Simulation summary

According to HSE06+D4, CuGaSiO4 [Cc] has a calculated direct band gap of 2.251 eV.